Calculated properties

crystal	space group	theory	E_form [eV per atom]
Pb2TeSe	R-3m	r2SCAN+rVV10	-0.57